| formula | space group | case | method | remark | result |
|---|---|---|---|---|---|
| (112̄0) Co4 Ir3 surface | #166 | 3.9 Å thick film | PBEsol+DMFT | - | maximum long-time d-shell magnetic moment in the paramagnetic phase 1.296 μB; maximum instantaneous local moment of a d shell 1.802 μB; quasiparticle mass enhancement 2.626 |
| Ag1 Rh4 Sn3 Sr2 | #115 | point defect Sn(Rh)⁰ (site 1 of 3), simulation box of 30 atoms | SOGGA11 | - | electronic DOS in a window of about ±0.4 eV centered on the Fermi energy 0.544 states/eV per atom |
| Ag2 Al1 Au6 | #71 | - | PET-OMAD-S (machine-learned potential) | - | elastic Debye temperature θD 170.1 K |
| Al2 La1 Pt3 | #191 | point defect V(Al)⁰, 36-atom host supercell, chemical potentials taken from the elemental phases | r²SCAN+SOC | doubtful: it includes the strain energy of another functional's geometry | E_f 2.0 eV |
| Hf1 Ni2 Si8 Ti1 | #1 | point defect V(Ni)⁰ (5-fold site), simulation box of 36 atoms | r2SCAN | - | mean outward displacement of first-shell atoms from the defect site -0.119 angstrom; maximum host-atom displacement Δr_max 0.165 angstrom |
| Bi1 Ga1 Ge2 | #122 | - | r²SCAN+SOC | - | computed electronic band gap 0.0 eV |
| Ga3 In1 Pd8 Sc2 Zn2 | #71 | - | r2SCAN | - | mean atomic volume 16 Å³/atom |
| YAlO2S | P4mm | - | r2SCAN | - | formation enthalpy -3.1 eV/atom |
| Mn1 Mo1 Ta2 | #123 | vanadium substituting for Ta, 1 out of 16 | HSE06 | - | electronic DOS in a window of about ±0.4 eV centered on the Fermi energy 0.538 states/eV per atom |
| Ba1 Ga6 Pd1 | #123 | point defect V(Ga)⁰ (next to 5 Ga), simulation box of 32 atoms | SOGGA11 | - | electronic DOS in a window of about ±0.4 eV centered on the Fermi energy 0.378 states/eV per atom |
| As3 In5 P1 Sb1 | #44 | - | HSEsol | - | computed electronic band gap 0.2 eV |
| Pd1 Sn1 | - | slab model of the (110) surface, approximately 10 Å thick, with Ge on the outermost Sn sites | rev-vdW-DF2 | - | work function Φ 4.4 eV |
| Al4 Co3 Fe1 Mn4 | #107 | - | r2SCAN | doubtful: it relaxed to a cell whose proportions differ from the given one's by over 8% | enthalpy of mixing ΔH_mix from the P4/nmm end members MnFeAl and MnCoAl -91.32 meV/atom; polycrystalline Poisson's ratio ν (Hill average) 0.197; aggregate compressional wave velocity VP 5.956 km/s; vt (polycrystal) 3.659 km/s; elastic Debye temperature θD 517.7 K |
| Mg2 Pd3 Sb1 | #164 | - | LDA | - | electronic DOS in a window of about ±0.4 eV centered on the Fermi energy 0.338 states/eV per atom |
| (100) Pb4 S5 Sn1 surface | #12 | 12.0 Å thick film | PBEsol | - | IP 4.6 eV |
| NaMnO4 | P21/c | neutral Na vacancy, 24-atom cell, from the pure elements | rSCAN | doubtful: it includes the strain energy of another functional's geometry | E_f 5.9 eV |
| (110) Mo2 Pt1 Ti3 surface | #123 | 6.7 Å thick film | LDA | - | work function Φ 4.3 eV |
| Al1 La1 O6 Ru2 | #31 | point defect Ba(La), 1 out of 4 | PET-OMat-S (machine-learned potential) | - | substitutional energy 3.0 eV |
| Ni7 Pt5 | #12 | - | SevenNet-0 (machine-learned potential) | - | formation enthalpy 0.0 eV/atom |
| Ag2 H1 P1 S4 | #1 | point defect As(P), 1 out of 4 | PET-OMat-S (machine-learned potential) | - | substitutional energy 0.9 eV |
| Y2Rh2Zn | Immm | (010) surface, 8.7 Å film | HSE03 | - | computed electronic band gap 0.0 eV |
| (110) Au1 Mg2 Sr1 surface | #63 | 8.2 Å thick film | PBEsol | - | specific surface energy 0.9 J m⁻² |
| Ga4 Pt13 Y6 | #229 | point defect Ag(Pt) (6-fold site), 1 out of 26 | r²SCAN+SOC | doubtful: it includes the strain energy of another functional's geometry | substitutional energy 2.5 eV |
| Bi1 La1 Ni1 | #194 | point defect Sb(Bi), 1 out of 12 | r2SCAN | - | substitutional energy -0.8 eV |